crystal & system & method & remark & result \\
\hline
isolated Na⁰–V⁰ atom pair & zero of energy at infinitely separated atoms, lowest electronic state obtained & scalar-relativistic LDA & not checked against measurements & interatomic potential energy U(r) at r = 1.6 Å 3.825 eV; interatomic potential energy U(r) at r = 1.8 Å 1.666 eV; interatomic potential energy U(r) at r = 2 Å 0.369 eV; interatomic potential energy U(r) at r = 2.2 Å -0.418 eV; interatomic potential energy U(r) at r = 2.4 Å -0.845 eV; interatomic potential energy U(r) at r = 2.6 Å -1.050 eV \\
Ti substituting for Ni at the Σ9 (221)[1-10] symmetric tilt grain boundary in CsCl-type NiAl & most stable site, one solute atom per 0.74 nm² & r2SCAN & - & smallest Ti-Ni spacing around the Ti solute 2.48 angstrom; smallest Ti-Al spacing around the Ti solute 2.57 angstrom; Bader charge of the Ti solute 1.04 e; local magnetic moment of the Ti solute from Hirshfeld analysis 0.00 Bohr magnetons; Ti solute Voronoi volume 13.1 Å3 \\
amorphous multicomponent oxide with In, Ga and Zn cations in a mole ratio of 5:1:3 & In atom (bonded to 6 O; 2.60 Å from the defect) at interstitial H (charge +1; as a hydroxyl; nearest metals Zn at 2.3 Å, Zn at 2.6 Å, In at 2.6 Å, In at 2.6 Å and Ga at 2.8 Å) & HSE06 on r²SCAN geometries & such values missed their lab check, which had only other elements; a learned potential made the glass & quadrupole coupling constant C_Q of ¹¹⁵In 135 MHz \\
the reaction Mo((CH3)3CN)2(N(CH3)2)(NH)* + H* → Mo((CH3)3CN)2(NH)* + HN(CH3)2* on Mo/N-terminated β-Mo2N(001) & - & rev-vdW-DF2 & this method puts whole depositions too far uphill; the program warned about an electronic state & reaction energy at infinite separation of the adsorbed species 0.37 eV \\
clean Co(0001) surface & reaction Ru(EtCp)2 → Ru(EtCp)* + EtCp* (Ru(EtCp)2 = bis(ethylcyclopentadienyl)ruthenium) at a full inhibitor layer of bis(dimethylamino)dimethylsilane (bound by SiMe2(NMe2)2 → SiC6H17N2* + ½ H2; 0.7 per nm²), 1.47 nm² surface unit cell & r²SCAN+rVV10 & not checked against measurements; the inhibitors move aside, over an unknown barrier & ΔE$_{rxn}$ (separated reactants → adsorbed products) -2.13 eV \\
ZrCl$_{4}$ on fluorinated rutile TiO$_{2}$(110) (5.2 terminal F and 5.2 bridging F per nm²) & intact molecule, surface coverage 0.87 nm^-2 & r²SCAN+rVV10 & not checked against measurements; depends on the slab's thickness; the surface is metastable, as it has a lower form & adsorption energy, defined as E(adsorbate/surface) − E(surface) − E(free adsorbate) -0.71 eV \\
atomic S adsorbed on Si(100)-(2×1), with one H on each dimer atom & coverage 0.85 per nm² & r²SCAN+rVV10 & not checked against measurements; a bond of the surface opens & adsorption energy, defined as E(adsorbate/surface) − E(surface) − E(free adsorbate) -4.49 eV \\
added Ir atom in a-Pd$_{80}$Si$_{20}$ & optimized from starting points in the largest free-volume pockets, avg. over sites & PBEsol on r²SCAN geometries & not checked against measurements; a learned potential made the glass; some hops end in hardly any well & solution energy at the transition state of the lowest-barrier hop (bulk Ir reference) 2.22 eV \\
4H-carborundum & Sn on the Si site ($\mathrm{Sn_{Si}}$), polytype 4H, site Si_h, charge state 0, N$_{def}$ = 1E20 cm^-3 & PBEsol (partly with r²SCAN force constants) + T-matrix and Boltzmann transport & the same calculation in r2SCAN missed its lab check; from a small supercell, whose images affect the defect strongly & mean inverse phonon lifetime at 2 THz from the defect mass difference alone 1.1 ns⁻¹; mean inverse phonon lifetime at 3 THz from the defect mass difference alone 9.4 ns⁻¹; mean inverse phonon lifetime at 4 THz from the defect mass difference alone 75 ns⁻¹; mean inverse phonon lifetime at 6 THz from the defect mass difference alone 250 ns⁻¹; mean inverse phonon lifetime at 8 THz from the defect mass difference alone 70 ns⁻¹; mean inverse phonon lifetime at 12 THz from the defect mass difference alone 62 ns⁻¹ \\
bare W(110) & Mo(CO)6 adsorbed on a full inhibitor layer of CF3COOH (bound by CF3COOH → C2OF3* + O* + ½ H2; 3.4 per nm²), less one molecule per cell,, 1.48 nm² cell, gas at 10 Pa & transition-state theory on r²SCAN+rVV10 & not checked against measurements; the adsorbed precursor has a lower state, perhaps behind a barrier; with estimated vibrations & log10(θ) at adsorption-desorption equilibrium for the intact molecule, 250 °C, reactions ignored -1.0 \\
the gas-phase reaction Hf(NMe2)3(OH) → Hf(NMe2)2(OH) + NMe2 & - & ωB97M-V//PBE0-D3(BJ) & not checked against measurements & enthalpy of bond dissociation at 298 K 389.5 kJ mol⁻¹; G(products) − G(reactants) at 298 K and 1 bar 335 kJ mol⁻¹; G(products) − G(reactants) at 500 K and 1 bar 297 kJ mol⁻¹; G(products) − G(reactants) at 700 K and 1 bar 259 kJ mol⁻¹ \\
Sr and Sn co-doped wurtzite GaN (4.17% and 4.17% of cation sites, respectively) & zero stress, one Ga$_{44}$Sr$_{2}$Sn$_{2}$N$_{48}$ special quasirandom structure (SQS) & PBEsol & the same calculation in r2SCAN+rVV10 missed its lab check & in-plane optical dielectric constant (perpendicular to c) 6.14; high-frequency relative permittivity ε$_{∞}$ along c 6.31 \\